Calculated properties

formula  space group  method  na(589 nm)  refractive index nb at 589 nm  nc(589 nm)
C₅H₉GdN₂O₈  C222₁  r²SCAN+rVV10 shifted to the HSE06 gap  1.61  1.63  1.57